At the harmonic transition-state theory on rev-vdW-DF2 level, the elementary step SiBrN(CH3)2* + * → SiN(CH3)2* + Br* on Mo5Si3(110) with Si termination (remark: this method missed its lab check on barriers) shows a log10 of the forward rate coefficient in s⁻¹ at 200 °C of 8.9, a log10 of the forward rate coefficient in s⁻¹ at 300 °C of 9.6, a log10 of the forward rate coefficient in s⁻¹ at 400 °C of 10.1 and a log10 k_b (s⁻¹ per site, unit coverages) at 300 °C of 3.8.

At the harmonic transition-state theory on rev-vdW-DF2 level, the elementary step *AlH(Me-amd) → *AlH + *Me-amd on Co(0001) (Me-amd: N,N'-dimethylacetamidinate) (remark: this method missed its lab check on barriers) shows a log10 of the forward rate coefficient in s⁻¹ at 200 °C of 0.1, a log10 of the forward rate coefficient in s⁻¹ at 300 °C of 1.8, a log10 of the forward rate coefficient in s⁻¹ at 400 °C of 2.9 and a log10 k_b (s⁻¹ per site, unit coverages) at 300 °C of 10.2.

At the harmonic transition-state theory on optB88-vdW//rev-vdW-DF2 level, CHC* → CH* + C* on Al-terminated NiAl(100) (remark: the same calculation in rev-vdW-DF2 missed its lab check on barriers) shows a log10 of the forward rate coefficient in s⁻¹ at 200 °C of -2.4, a log10 of the forward rate coefficient in s⁻¹ at 300 °C of 0.3, a log10 of the forward rate coefficient in s⁻¹ at 400 °C of 2.2 and a log10 k_b (s⁻¹ per site, unit coverages) at 300 °C of -7.1.

At the harmonic transition-state theory on RPBE//rev-vdW-DF2 level, Ir(CH2CHCH2)(CO)3* → Ir(CH2CHCH2)(CO)2* + CO* on Ir(111) with 5.6 CO/nm² preadsorbed (supercell area of 1.61 nm²) (remark: a bond is so stretched that an adsorbate may be little more than its pieces; a ligand is bound by another atom than usual; an adsorbed state may be short-lived; the barrier may be far too high, as the path may not begin at the reactant's lowest pose; may be too fast, as any rise to the separated fragments isn't counted) shows a log10 of the forward rate coefficient in s⁻¹ at 200 °C of 1.8, a log10 of the forward rate coefficient in s⁻¹ at 300 °C of 3.7 and a log10 of the forward rate coefficient in s⁻¹ at 400 °C of 5.1.

According to harmonic transition-state theory on optB88-vdW//rev-vdW-DF2, AlCl2I* dissociating to AlClI* + Cl* on Al/Cu-terminated θ-CuAl2(101) (remark: the same calculation in rev-vdW-DF2 missed its lab check on barriers) has a log10 of the forward rate coefficient in s⁻¹ at 200 °C of 12.1, a log10 of the forward rate coefficient in s⁻¹ at 300 °C of 12.2, a log10 of the forward rate coefficient in s⁻¹ at 400 °C of 12.3, a log10 k_b (s⁻¹ per site, unit coverages) at 300 °C of 12.2 and a log10 of the reactive sticking probability at 300 °C of 0.0.

According to harmonic transition-state theory on optB88-vdW//rev-vdW-DF2, CH3OH* → CH3O* + H* on Mo(321) already carrying 2.7 × 10¹⁴ CH2CHCH2/cm² (supercell area of 1.11 nm²) (remark: the same calculation in rev-vdW-DF2 missed its lab check on clean surfaces' barriers) has a log10 of the forward rate coefficient in s⁻¹ at 200 °C of 13.0, a log10 of the forward rate coefficient in s⁻¹ at 300 °C of 13.1 and a log10 of the forward rate coefficient in s⁻¹ at 400 °C of 13.1.

According to harmonic transition-state theory on r2SCAN+rVV10//rev-vdW-DF2, the elementary step *Al(N(CH3)2)(Me-amd) → *Al(N(CH3)2) + *Me-amd on the Al/Ru termination of RuAl(110) (Me-amd: N,N'-dimethylacetamidinate) (remark: the same calculation in rev-vdW-DF2 missed its lab check on barriers; the slab's lower magnetic state isn't used) has a log10 of the forward rate coefficient in s⁻¹ at 200 °C of 6.1, a log10 of the forward rate coefficient in s⁻¹ at 300 °C of 7.2, a log10 of the forward rate coefficient in s⁻¹ at 400 °C of 7.9 and a log10 k_b (s⁻¹ per site, unit coverages) at 300 °C of 10.4.

According to harmonic transition-state theory on r2SCAN+rVV10//rev-vdW-DF2, the reaction Si2Cl6* → 2 SiCl3* on Si-terminated tetragonal MoSi2(112) precovered with 2.4 (CH3)3CN per nm² (supercell area of 1.65 nm²) (remark: the same calculation in rev-vdW-DF2 missed its lab check on clean surfaces' barriers; only an estimate, as no saddle converged; may be too fast, as any rise to the separated fragments isn't counted) has a log10 of the forward rate coefficient in s⁻¹ at 200 °C of -6.4, a log10 of the forward rate coefficient in s⁻¹ at 300 °C of -2.7, a log10 of the forward rate coefficient in s⁻¹ at 400 °C of -0.2 and a log10 γ (reaction probability per gas-phase collision with the surface, no blocking by the layer, 300 °C) of -15.5.

According to harmonic transition-state theory on rev-vdW-DF2, the reaction CoCp(CO)2* → Co(cyclo[CCHCHCHCH])(CO)2* + H* on Co/Si-terminated CoSi2(110) (remark: this method missed its lab check on barriers; it probably has a faster way to split) has a log10 of the forward rate coefficient in s⁻¹ at 200 °C of 4.6, a log10 of the forward rate coefficient in s⁻¹ at 300 °C of 6.2, a log10 of the forward rate coefficient in s⁻¹ at 400 °C of 7.3, a log10 k_b (s⁻¹ per site, unit coverages) at 300 °C of 1.9 and a log10 of the reactive sticking probability at 300 °C of 0.0.

At the harmonic transition-state theory on r2SCAN+rVV10//rev-vdW-DF2 level, the reaction NiCl2* + SiI3* → NiCl* + SiClI3* on Ni/Si-terminated NiSi(010) (axes b < a < c) (remark: the same calculation in rev-vdW-DF2 missed its lab check on barriers; an adsorbate has partly split; a reactant or product has no intact minimum; further bonds break past the saddle) shows a lg(k_f/s⁻¹) at 200 °C, site-normalised, unit coverages of 9.6, a lg(k_f/s⁻¹) at 300 °C, site-normalised, unit coverages of 10.1 and a lg(k_f/s⁻¹) at 400 °C, site-normalised, unit coverages of 10.5.

At the harmonic transition-state theory on optB88-vdW//rev-vdW-DF2 level, the reaction Ni(PF3)3* → Ni(PF3)2* + PF3* on Al-terminated Ni2Al3(10-11) (remark: the same calculation in rev-vdW-DF2 missed its lab check on barriers; no saddle was found on the path) shows a log10 of the forward rate coefficient in s⁻¹ at 200 °C of 12.5, a log10 of the forward rate coefficient in s⁻¹ at 300 °C of 12.7 and a log10 of the forward rate coefficient in s⁻¹ at 400 °C of 12.8.

According to harmonic transition-state theory on optB88-vdW//rev-vdW-DF2, CHCHCCHCHC(ads) → CHCHCCH(ads) + CHC(ads) on Rh(100) (remark: the same calculation in rev-vdW-DF2 missed its lab check on barriers) has a log10 of the forward rate coefficient in s⁻¹ at 200 °C of 2.1, a log10 of the forward rate coefficient in s⁻¹ at 300 °C of 4.0, a log10 of the forward rate coefficient in s⁻¹ at 400 °C of 5.4 and a log10 k_b (s⁻¹ per site, unit coverages) at 300 °C of 1.7.

At the harmonic transition-state theory on optB88-vdW//rev-vdW-DF2 level, the reaction Ru(CH2CHCHCH2)(PhEt)* → Ru(CH2CHCHCH)(PhEt)* + H* on Ru(0001) precovered with 5.0 O per nm² (1.59 nm² cell, PhEt: ethylbenzene) (remark: the same calculation in rev-vdW-DF2 missed its lab check on clean surfaces' barriers; a pose with a barely broken bond is lower; an adsorbed state may be short-lived; may be too fast, as any rise to the separated fragments isn't counted) shows a log10 of the forward rate coefficient in s⁻¹ at 200 °C of 6.4, a log10 of the forward rate coefficient in s⁻¹ at 300 °C of 7.6 and a log10 of the forward rate coefficient in s⁻¹ at 400 °C of 8.4.

At the harmonic transition-state theory on r2SCAN+rVV10//rev-vdW-DF2 level, the reaction SiFCH3* → SiCH3* + F* on Pt(111) (remark: the same calculation in rev-vdW-DF2 missed its lab check on barriers) shows a log10 of the forward rate coefficient in s⁻¹ at 200 °C of -2.5, a log10 of the forward rate coefficient in s⁻¹ at 300 °C of 0.4, a log10 of the forward rate coefficient in s⁻¹ at 400 °C of 2.2 and a log10 k_b (s⁻¹ per site, unit coverages) at 300 °C of 13.1.

According to harmonic transition-state theory on RPBE//rev-vdW-DF2, the reaction Hf(NH3)Br4* → Hf(NH2)Br4* + H* on Hf/N-terminated HfN(100) (remark: a much lower path may exist) has a log10 of the forward rate coefficient in s⁻¹ at 200 °C of -4.7, a log10 of the forward rate coefficient in s⁻¹ at 300 °C of -1.7, a log10 of the forward rate coefficient in s⁻¹ at 400 °C of 0.3 and a log10 k_b (s⁻¹ per site, unit coverages) at 300 °C of -8.4.

According to harmonic transition-state theory on r2SCAN+rVV10//rev-vdW-DF2, the reaction Ti(N(CH3)2)3(Cp)* → Ti(cyclo[CCHCHCHCH])(N(CH3)2)3* + H* on Si-terminated C54-TiSi2(111) precovered with 3.3 N(CH3)2 per nm² (supercell area of 1.82 nm²) (remark: the same calculation in rev-vdW-DF2 missed its lab check on clean surfaces' barriers; the barrier may be far too high, as the top wasn't joined to the reactant; no saddle, as the path falls straight to the products; may be too fast, as any rise to the separated fragments isn't counted) has a log10 of the forward rate coefficient in s⁻¹ at 200 °C of -7.9, a log10 of the forward rate coefficient in s⁻¹ at 300 °C of -4.4, a log10 of the forward rate coefficient in s⁻¹ at 400 °C of -1.9 and a log10 γ (reaction probability per gas-phase collision with the surface, no blocking by the layer, 300 °C) of -16.6.

According to harmonic transition-state theory on optB88-vdW//rev-vdW-DF2, the reaction Al(CH3CH(CH2)CH3)3Br* + ZrBr3* → Al(CH3CH(CH2)CH3)2Br* + Zr(CH3CH(CH2)CH3)Br3* on Al-terminated D023-ZrAl3(110) (remark: the same calculation in rev-vdW-DF2 missed its lab check on barriers) has a lg(k_f/s⁻¹) at 200 °C, site-normalised, unit coverages of 5.1, a lg(k_f/s⁻¹) at 300 °C, site-normalised, unit coverages of 6.4, a lg(k_f/s⁻¹) at 400 °C, site-normalised, unit coverages of 7.2 and a log10 k_b (s⁻¹ per site, unit coverages) at 300 °C of 0.8.

According to harmonic transition-state theory on rev-vdW-DF2, SiCl2I* dissociation into SiCl2* + I* on ScSi(010) (Sc/Si termination, c < a < b setting) (remark: this method missed its lab check on barriers; further bonds break past the saddle) has a log10 of the forward rate coefficient in s⁻¹ at 200 °C of 11.3, a log10 of the forward rate coefficient in s⁻¹ at 300 °C of 11.5, a log10 of the forward rate coefficient in s⁻¹ at 400 °C of 11.6 and a log10 k_b (s⁻¹ per site, unit coverages) at 300 °C of 0.7.

According to harmonic transition-state theory on rev-vdW-DF2, the reaction Si3H8* → SiH3SiH2* + SiH3* on Si-terminated PtSi(011) (axes b < a < c) precovered with 15.8 Si per nm² (supercell area of 1.58 nm²) (remark: this method missed its lab check on clean surfaces' barriers; the search may have missed a lower arrangement of the layer) has a log10 of the forward rate coefficient in s⁻¹ at 200 °C of 1.8, a log10 of the forward rate coefficient in s⁻¹ at 300 °C of 3.6, a log10 of the forward rate coefficient in s⁻¹ at 400 °C of 4.9 and a log10 of the reactive sticking probability at 300 °C of -8.2.

According to harmonic transition-state theory on optB88-vdW//rev-vdW-DF2, the reaction Ru(Me-amd)2(CO)2* → Ru(Me-amd)2(CO)* + CO* on Ru/Si-terminated CsCl-type RuSi(110) (Me-amd: N,N'-dimethylacetamidinate) (remark: the same calculation in rev-vdW-DF2 missed its lab check on barriers; the barrier may be too low, as DFT didn't follow the whole path) has a log10 of the forward rate coefficient in s⁻¹ at 200 °C of 12.3, a log10 of the forward rate coefficient in s⁻¹ at 300 °C of 12.3, a log10 of the forward rate coefficient in s⁻¹ at 400 °C of 12.4, a log10 k_b (s⁻¹ per site, unit coverages) at 300 °C of -6.5 and a log10 of the reactive sticking probability at 300 °C of 0.0.

According to harmonic transition-state theory on RPBE//rev-vdW-DF2, CH2NH2* → CH2NH* + H* on η2-CuAl(001) (Al/Cu-terminated, axis convention b < c < a) has a log10 of the forward rate coefficient in s⁻¹ at 200 °C of 2.0, a log10 of the forward rate coefficient in s⁻¹ at 300 °C of 4.0, a log10 of the forward rate coefficient in s⁻¹ at 400 °C of 5.4 and a log10 k_b (s⁻¹ per site, unit coverages) at 300 °C of 5.2.

According to harmonic transition-state theory on rev-vdW-DF2, the splitting of surface-bound Al(CH3)2Cl into adsorbed Al(CH3)2 and one chlorine adatom on the aluminum-terminated (110) face of Al3Ti precovered with 15.0 fluorine atoms per square nanometer (supercell area of 1.4 nm²) (remark: this method missed its lab check on clean surfaces' barriers; the surface itself rearranges; the layer rearranges into a higher form than its reference, and a lower one may exist; the layer has a lower arrangement that the search missed; may include a further rebuilding of the surface; only an estimate, as no saddle converged; may be too fast, as any rise to the separated fragments isn't counted) has a log10 of the forward rate coefficient in s⁻¹ at 200 °C of 12.2, a log10 of the forward rate coefficient in s⁻¹ at 300 °C of 12.3 and a log10 of the forward rate coefficient in s⁻¹ at 400 °C of 12.3.

At the harmonic transition-state theory on rev-vdW-DF2 level, the reaction TiCpCl* → TiCl* + (Cp)* on Si/Ti-terminated Ti5Si3(0001) (remark: this method missed its lab check on barriers; the program warned about an electronic state; the saddle has no imaginary mode on a rigid slab) shows a log10 of the forward rate coefficient in s⁻¹ at 200 °C of 5.8, a log10 of the forward rate coefficient in s⁻¹ at 300 °C of 7.1, a log10 of the forward rate coefficient in s⁻¹ at 400 °C of 8.0 and a log10 k_b (s⁻¹ per site, unit coverages) at 300 °C of 9.5.

At the harmonic transition-state theory on rev-vdW-DF2 level, the reaction SiH3N(CH3)2* → SiH2N(CH3)2* + H* on Ni-terminated δ-Ni2Si(100) (axes b < a < c) precovered with 2.9 PF3 per nm² (supercell area of 1.05 nm²) (remark: this method missed its lab check on clean surfaces' barriers; the layer rearranges into a higher form than its reference, and a lower one may exist; an adsorbed state may be short-lived; it may split as it lands; may be too fast, as any rise to the separated fragments isn't counted) shows a log10 of the forward rate coefficient in s⁻¹ at 200 °C of 13.0, a log10 of the forward rate coefficient in s⁻¹ at 300 °C of 13.1 and a log10 of the forward rate coefficient in s⁻¹ at 400 °C of 13.1.